crystal; symmetry; case; theory; remark; result
Pd2Ni6GeSi7; Pm; -0.75% uniaxial strain along [010]; GGA-PBEsol; doubtful; energy relative to the unstrained cell 0.340 meV/atom
γ-GaSe; -; under biaxial strain of -0.75% in the (0001) plane; PBE+D3(BJ); -; "energy relative to the unstrained cell 1.131 meV/atom; mean in-plane stress, positive in tension -0.857 GPa"
Ge5Si; Imm2; +1% biaxial strain in the (001) plane, other dimensions held; GGA-PBEsol; -; "energy relative to the unstrained cell 2.243 meV/atom; mean in-plane stress, positive in tension 1.632 GPa"
orthorhombic C2N2NbW3; Pmm2, No. 25; under biaxial strain of +1% in the (001) plane; PET-OMat-S (machine-learned potential); -; "energy relative to the unstrained cell 5.279 meV/atom; mean in-plane stress, positive in tension 7.823 GPa"